| Compound | Symmetry | Case | Theory | Remark | Result |
|---|---|---|---|---|---|
| In4Al2N5As | #156 | - | PET-MAD-S 1.6 (machine-learned potential) | - | shear modulus (Hill average) 48.93 GPa; Young's modulus (Hill average) 130.3 GPa; elastic constant C11 193.3 GPa; elastic constant C12 97.63 GPa; elastic constant C13 86.97 GPa; elastic constant C33 230.5 GPa |
| AlSc2In intermetallic | #63 | - | GGA-PBEsol | - | shear modulus (Hill average) 26.09 GPa; Young's modulus (Hill average) 70.32 GPa; Poisson's ratio (Hill average) 0.347; longitudinal speed of sound in a polycrystal 4.847 km/s; transverse speed of sound in a polycrystal 2.344 km/s; elastic Debye temperature 287.7 K |
| InAl2P2As | #119 | - | PET-OMAD-S (machine-learned potential) | - | shear modulus (Hill average) 34.42 GPa; Young's modulus (Hill average) 88.98 GPa; elastic constant C11 126.8 GPa; elastic constant C12 32.37 GPa; elastic constant C13 55.84 GPa; elastic constant C33 101.1 GPa |
| Ti4NbCo3 intermetallic | #123 | - | PET-OMat-S (machine-learned potential) | - | shear modulus (Hill average) 46.69 GPa; Young's modulus (Hill average) 126.9 GPa; elastic constant C11 206.9 GPa; elastic constant C12 138.9 GPa; elastic constant C13 120.8 GPa; elastic constant C33 180.8 GPa |
| In2AlBSb4 | Amm2 | - | PET-OMAD-S (machine-learned potential) | - | shear modulus (Hill average) 24.47 GPa; Young's modulus (Hill average) 63.53 GPa; Poisson's ratio (Hill average) 0.298; Vickers hardness (empirical estimate) 3.695 GPa; longitudinal speed of sound in a polycrystal 3.930 km/s; transverse speed of sound in a polycrystal 2.107 km/s |
| rubidium tin antimonide RbSnSb | #160 | - | PET-OMat-S+D3(BJ) (machine-learned potential) | - | shear modulus (Hill average) 15.25 GPa; Young's modulus (Hill average) 37.59 GPa; elastic constant C11 46.95 GPa; elastic constant C12 15.49 GPa; elastic constant C13 11.08 GPa; elastic constant C33 42.46 GPa |
| strontium lutetium silver fluoride Sr2LuAgF8 | #139 | - | PET-MAD-S 1.6+D3(BJ) (machine-learned potential) | - | shear modulus (Hill average) 37.39 GPa; Young's modulus (Hill average) 97.59 GPa; elastic constant C11 128.8 GPa; elastic constant C12 62.04 GPa; elastic constant C13 52.89 GPa; elastic constant C33 158.4 GPa |
| Pb4SnS3Se2 | #107 | - | PET-OMAD-S (machine-learned potential) | - | shear modulus (Hill average) 23.08 GPa; Young's modulus (Hill average) 60.24 GPa; elastic constant C11 83.79 GPa; elastic constant C12 60.67 GPa; elastic constant C13 11.24 GPa; elastic constant C33 130.3 GPa |
| cesium sodium mercury telluride CsNaHgTe2 | #119 | - | PET-OMat-S (machine-learned potential) | - | shear modulus (Hill average) 7.87 GPa; Young's modulus (Hill average) 20.00 GPa; elastic constant C11 32.40 GPa; elastic constant C12 7.49 GPa; elastic constant C13 8.19 GPa; elastic constant C33 20.70 GPa |
| manganese iron molybdenum oxide Mn2FeMoO6 | #146 | - | MACE-MPA-0 (machine-learned potential) | doubtful: it relaxed to a cell whose proportions differ from the given one's by over 8% | shear modulus (Hill average) 32.30 GPa; Young's modulus (Hill average) 88.10 GPa; elastic constant C11 177.0 GPa; elastic constant C12 99.84 GPa; elastic constant C13 65.41 GPa; elastic constant C33 162.9 GPa |
| HgCd3S2Se2 | #160 | - | PET-OMAD-S (machine-learned potential) | - | shear modulus (Hill average) 15.03 GPa; Young's modulus (Hill average) 41.34 GPa; elastic constant C11 80.02 GPa; elastic constant C12 44.59 GPa; elastic constant C13 39.77 GPa; elastic constant C33 86.46 GPa |
| K2NaYI6 | R3 | - | PET-MAD-S 1.6 (machine-learned potential) | - | shear modulus (Hill average) 4.52 GPa; Young's modulus (Hill average) 12.16 GPa; elastic constant C11 21.17 GPa; elastic constant C12 13.33 GPa; elastic constant C13 9.31 GPa; elastic constant C33 15.40 GPa |
| NaInSnO4 | I-4 | - | SevenNet-l3i5+D3(BJ) (machine-learned potential) | - | shear modulus (Hill average) 12.68 GPa; Young's modulus (Hill average) 34.39 GPa; elastic constant C11 48.79 GPa; elastic constant C12 35.29 GPa; elastic constant C13 36.07 GPa; elastic constant C33 46.21 GPa |
| tetragonal palladium(II) oxide | - | - | r²SCAN | - | shear modulus (Hill average) 36.33 GPa; Young's modulus (Hill average) 102.1 GPa; elastic constant C11 246.9 GPa; elastic constant C12 99.19 GPa; elastic constant C13 162.9 GPa; elastic constant C33 352.9 GPa |
| LaAg2Ga2 intermetallic | #139 | - | SevenNet-l3i5 (machine-learned potential) | doubtful: it relaxed to a cell whose proportions differ from the given one's by over 8% | shear modulus (Hill average) 19.74 GPa; Young's modulus (Hill average) 54.25 GPa; elastic constant C11 87.96 GPa; elastic constant C12 58.57 GPa; elastic constant C13 65.82 GPa; elastic constant C33 93.95 GPa |
| Ba3SeO6 | #148 | - | GGA-PBEsol | - | shear modulus (Hill average) 25.23 GPa; Young's modulus (Hill average) 70.12 GPa; elastic constant C11 143.5 GPa; elastic constant C12 87.16 GPa; elastic constant C13 85.66 GPa; elastic constant C33 148.8 GPa |
| Ra2ZnTeO6 | #225 | - | GGA-PBEsol | - | shear modulus (Hill average) 44.66 GPa; Young's modulus (Hill average) 119.7 GPa; elastic constant C11 145.2 GPa; elastic constant C12 113.8 GPa; elastic constant C44 86.98 GPa |
| CuAu7Ag2 intermetallic | #5 | - | EAM (force field) | - | shear modulus (Hill average) 33.49 GPa; Young's modulus (Hill average) 93.63 GPa; highest zone-centre vibration of the computed cell 172.8 cm⁻¹; energy of mixing from Au4Ag and Cu4Ag in the Immm structure -35.80 meV/atom; Poisson's ratio (Hill average) 0.398; longitudinal speed of sound in a polycrystal 3.428 km/s |
| SrRhSi | P4/nmm | - | SevenNet-0 (machine-learned potential) | doubtful: it relaxed to a cell whose proportions differ from the given one's by over 8% | shear modulus (Hill average) 20.46 GPa; Young's modulus (Hill average) 52.46 GPa; elastic constant C11 100.3 GPa; elastic constant C12 48.80 GPa; elastic constant C13 28.36 GPa; elastic constant C33 31.29 GPa |
| In6As5N | P31m | - | GGA-PBEsol | - | shear modulus (Hill average) 27.28 GPa; Young's modulus (Hill average) 71.59 GPa; highest zone-centre vibration of the computed cell 479.5 cm⁻¹; energy of mixing from InN and InAs in the P63mc structure 45.73 meV/atom; Poisson's ratio (Hill average) 0.312; Vickers hardness (empirical estimate) 4.120 GPa |
| copper indium iodide CuInI4 | #82 | - | PET-OMat-S+D3(BJ) (machine-learned potential) | - | shear modulus (Hill average) 7.92 GPa; Young's modulus (Hill average) 19.96 GPa; elastic constant C11 18.22 GPa; elastic constant C12 9.19 GPa; elastic constant C13 12.25 GPa; elastic constant C33 23.38 GPa |
| Zn5S4Se | Cm | - | SevenNet-0 (machine-learned potential) | - | shear modulus (Hill average) 28.93 GPa; Young's modulus (Hill average) 76.05 GPa; Poisson's ratio (Hill average) 0.314; longitudinal speed of sound in a polycrystal 5.013 km/s; transverse speed of sound in a polycrystal 2.610 km/s; elastic Debye temperature 315.8 K |
| In3GaSbAs3 | Amm2 | - | GGA-PBEsol | - | shear modulus (Hill average) 27.22 GPa; Young's modulus (Hill average) 69.97 GPa; Poisson's ratio (Hill average) 0.285; Vickers hardness (empirical estimate) 4.110 GPa; longitudinal speed of sound in a polycrystal 4.029 km/s; transverse speed of sound in a polycrystal 2.208 km/s |
| iron arsenic sulfide (FeAsS) | #14 | at 3 GPa | r²SCAN | - | shear modulus (Hill average) 135.8 GPa; Young's modulus (Hill average) 320.9 GPa; Poisson's ratio (Hill average) 0.181; longitudinal speed of sound in a polycrystal 7.350 km/s; transverse speed of sound in a polycrystal 4.587 km/s |